| formula | case | functional | remark | result |
|---|---|---|---|---|
| Pca2_1 ZrO₂ (111) slab in vacuum (5 cation layers) | polar direction c, strained +1.5% along both in-plane directions, compensating ions added per 47 Å² cell: 1 OH⁻ on the positive side, 1 H⁺ on the negative side | one-shot HSE06 on r2SCAN+rVV10 orbitals and geometries | not checked against measurements | surface energy (mean of both faces, relative to the equally strained crystal and free H2O at 0 K) 1.00 J/m2; energy relative to the bulk monoclinic (P21/c) phase without strain and free H2O at 0 K 374.2 meV per cation; energy of the equally strained crystal that it was cut from relative to the bulk monoclinic (P21/c) phase without strain 80.0 meV per cation; energy change from the bare film (per pair of charges put on the faces, taking up H2O, negative if favorable) -1.646 eV |
| Pca2_1 HfO₂ (001) slab in vacuum (6 cation layers) | polar direction c, strained -3% along both in-plane directions, compensating ions added per 25 Å² cell: 1 OH⁻ on the positive side, 1 H⁺ on the negative side | r2SCAN on r2SCAN+rVV10 geometries | not checked against measurements | surface energy (mean of both faces, relative to the equally strained crystal and free H2O at 0 K) 1.36 J/m2; energy relative to the bulk monoclinic (P21/c) phase without strain and free H2O at 0 K 525.4 meV per cation; energy of the equally strained crystal that it was cut from relative to the bulk monoclinic (P21/c) phase without strain 176.8 meV per cation |
| a free-standing (101) film of 4 cation layers cut from polar orthorhombic (Pca21) Hf0.5Zr0.5O2 | polar axis c, Hf and Zr in alternate planes, with 1 × (F⁻ added on the positive face and O replaced by F on the negative face) per 37 Å² cell | PBEsol on r2SCAN+rVV10 geometries | not checked against measurements | surface energy (mean of both faces, relative to the crystal and free HF and H2O at 0 K) 0.97 J/m2; energy relative to the bulk monoclinic (P21/c) phase and free HF and H2O at 0 K 611.3 meV per cation; energy of the crystal that it was cut from relative to the bulk monoclinic (P21/c) phase 55.2 meV per cation; energy change from the bare film (per pair of charges put on the faces, taking up HF and giving off H2O, negative if favorable) -3.390 eV; vacuum level at the polarization's positive face minus that at its negative face -0.88 eV |